With r2SCAN, we obtain for Sn2GeSiO8 (Pmmm) (biaxially strained by +2% in the (100) plane) a harmonic average of the effective mass of holes over crystal directions of 1.658 m_0, a ΔE vs. the undeformed cell of 8.434 meV atom⁻¹ and a direction-averaged in-plane stress σip (positive for tension) of 6.596 GPa.
Calculations on InGaAlN3 (P3m1) with SCAN yield a harmonic average of the effective mass of holes over crystal directions of 0.697 m_0.
Calculations on SiO2 (silica) (C2/c) (biaxially strained by +0.8% in the (010) plane) with PBEsol (remark: doubtful) yield a harmonic average of the effective mass of holes over crystal directions of 2.466 m_0.
Calculations on LaScO3 (lanthanum scandate) (C2/m) with PBE yield a harmonic average of the effective mass of holes over crystal directions of 1.868 m_0.
With PBE, we obtain for NaAg4Br5 (C2/m) (+2.4% biaxial strain in the (001) plane, other dimensions held) (remark: doubtful) a harmonic average of the effective mass of holes over crystal directions of 0.798 m_0.
Calculations on Al2SbAs (Ima2) with LDA yield a harmonic average of the effective mass of holes over crystal directions of 0.187 m_0.
With LDA, we obtain for AlAuSe2 (Pmn21) (uniaxial strain ε = -1.2% along [100]) (remark: doubtful: the gap is so narrow that the bands may be inverted) a harmonic average of the effective mass of holes over crystal directions of 0.200 m_0.
With PBE, we obtain for Li2TaNbO6 (R3) (+0.75% biaxial strain in the (0001) plane) a harmonic average of the effective mass of holes over crystal directions of 1.855 m_0, a ΔE vs. the undeformed cell of 1.024 meV atom⁻¹ and a direction-averaged in-plane stress σip (positive for tension) of 2.272 GPa.
With r2SCAN, we obtain for zircon lutetium orthovanadate (uniaxial strain ε = +4.5% along [001]) a harmonic average of the effective mass of holes over crystal directions of 4.393 m_0, a ΔE vs. the undeformed cell of 18.81 meV atom⁻¹ and a uniaxial normal stress (compression negative) of 9.909 GPa.
With r2SCAN, we obtain for ZrCl4 (P2/c) (-4.5% uniaxial strain along [010], other dimensions held) (remark: doubtful) a harmonic average of the effective mass of holes over crystal directions of 1.671 m_0.
Calculations on ordered W0.5Mo0.5O3 (P6/mmm) with PBEsol (remark: doubtful: the gap is so narrow that the bands may be inverted) yield a harmonic average of the effective mass of holes over crystal directions of 1.897 m_0.
Calculations on a sheet of ScGe2SbS5 with SCAN yield a harmonic average of the effective mass of holes over crystal directions of 0.543 m_0.
With r2SCAN, we obtain for ScB4Al3N8 (Pm) (remark: doubtful) a harmonic average of the effective mass of holes over crystal directions of 0.929 m_0.
With AM05, we obtain for Li3N (P6/mmm) (+0.5% biaxial strain in the (0001) plane) a harmonic average of the effective mass of holes over crystal directions of 1.374 m_0, a ΔE vs. the undeformed cell of 0.271 meV atom⁻¹ and a direction-averaged in-plane stress σip (positive for tension) of 0.744 GPa.
With PBE, we obtain for PbZrSr2O6 (I4/m) (remark: doubtful) a harmonic average of the effective mass of holes over crystal directions of 1.639 m_0.
Calculations on PtHfS4 (P2/m) with vdW-DF-C09 yield a harmonic average of the effective mass of holes over crystal directions of 0.523 m_0.